Simulation summary

* As4O6 [P63/mmc]: r²SCAN+rVV10 formation energy -1.26 eV per atom; vs experiment: As2O3 (phase not stated): formation enthalpy -156.4 kcal/mol (298 K)
* AlBiO3 [I4/m]: r²SCAN formation energy -2.29 eV per atom
* Ga3InSe5 [C2]: r²SCAN+rVV10 formation energy -0.62 eV per atom
* AlYI6 [Fdd2]: r²SCAN+rVV10 formation energy -1.14 eV per atom
* Sc4Ca3O9 [C2/m]: HSE formation energy -3.44 eV per atom
* Mn3Al [Fm-3m]: r²SCAN formation energy -0.16 eV per atom
* Zr12Hf9N22 [P-3m1]: r²SCAN formation energy -1.91 eV per atom
* α-Zn3P2 [P42/nmc]: r²SCAN formation energy -0.28 eV per atom; vs experiment: formation enthalpy -159 kJ/mol, or -0.3296 eV/atom (tetragonal, 298 K)